Simulation summary

crystal, symmetry, case, functional, remark, work function [eV]
tetragonal Ga4NAs2Sb, I-42m, "(100)-oriented surface, 13.8 Å slab", HSE12, doubtful, 4.92
TiZnBi, I4/mmm, "(001) surface, 13.7 Å film", LDA, -, 4.26
Hf2VZn, P4/mmm, "(110) surface, 6.9 Å film", HSE06, doubtful: the result may owe much to the strain of another method's geometry, 4.25
Sr3Zn2Sn4, -, "(110) film, about 9 Å thick (on the ordered crystal's own axes)", PBEsol, -, 3.24
tetragonal BaRh2Zn2 intermetallic, I4/mmm, "(100)-oriented surface, 9.0 Å slab", vdW-DF3-opt2, -, 3.83
orthorhombic FeNi5 intermetallic, Cmmm, "(010)-oriented surface, 5.2 Å slab", PBEsol, -, 4.88
monoclinic SnGeIn4Te8, C2/m, "ultrathin sheet, 1 layer thick", r2SCAN+rVV10, -, 5.22
rhombohedral InAu2SbBi2, R3m, "(11-20)-oriented surface, 7.1 Å slab", mBEEF, -, 4.47
YPd2Ga, -, "(100) film, about 7 Å thick, with In for the outermost Ga", HSE06, -, 4.29
SrCaRhGa intermetallic, -, "thin (11-20)-oriented layer, slab thickness of about 11 Å, indexed in the ordered cell, Ga atoms nearest the surface replaced with Al", HSE06, -, 3.03
rhombohedral Pt2Au3 intermetallic, R-3m, "(10-11)-oriented surface, 7.3 Å slab", r2SCAN, -, 5.51
cubic ScAuZnIn intermetallic, F-43m, "(110)-oriented surface, 11.7 Å slab", optB88-vdW, -, 4.47
monoclinic yttrium hafnium nitride Y5HfN6, C2/m, "(010)-oriented surface, 10.1 Å slab", HSE12s, -, 2.77
trigonal RhCo intermetallic, P-3m1, "(11-20)-oriented surface, 7.8 Å slab", HSE06, doubtful, 4.40
cubic MgZrIrAl intermetallic, F-43m, "(110)-oriented surface, 6.8 Å slab", r2SCAN, -, 3.81
rhombohedral barium silver fluoride BaAgF6, R-3m, "(11-20)-oriented surface, 7.5 Å slab", r2SCAN, -, 7.86
orthorhombic AgCuNiSn intermetallic, Ama2, "(010)-oriented surface, 8.9 Å slab", HSEsol, -, 4.49
Ca2Ag, -, "(10-10) film, about 7 Å thick, with Mg for the outermost Ca", SCAN+rVV10, -, 3.20
orthorhombic Sc3Pt2Al intermetallic, Immm, "(100)-oriented surface, 3.5 Å slab", HISS+SOC, -, 3.02
palladium tin telluride Pd5SnTe2, -, ultrathin sheet, r2SCAN, -, 4.51
tetragonal VIr2 intermetallic, I41/amd, "(001)-oriented surface, 11.5 Å slab", r2SCAN+D3(BJ)-ATM, -, 5.11
monoclinic AuAsTe, C2/m, "(100)-oriented surface, 22.9 Å slab", TM, -, 4.40
cubic ScHfZn2 intermetallic, Fm-3m, "(110)-oriented surface, 4.6 Å slab", PBEsol, -, 3.53
Heusler Rh2CuSn, Fm-3m, "(110) surface, 6.5 Å film", PBEsol, -, 4.82